ZrB2 (P6/mmm), Na migration by the interstitial mechanism | RPBE on r²SCAN geometries (remark: not checked against measurements; may not be converged with the cell's size) | transition-state solution energy of Na, highest saddle, vs. elemental bulk Na: 12.41 eV